Calculated properties

Q: What does GGA-PBE give for NaBaBi in Pnma, no. 62?
A: The crystallographic density D$_{x}$ is 5.44 g cm⁻³, the energy above the convex hull of competing phases is 9 meV per atom and the energy of cohesion is 2.61 eV/atom.

Q: What does GGA-PBE give for CsCr3S5 in C2/m?
A: The crystallographic density D$_{x}$ is 4.06 g cm⁻³, the energy above the convex hull of competing phases is 42 meV per atom and the energy of cohesion is 3.96 eV/atom.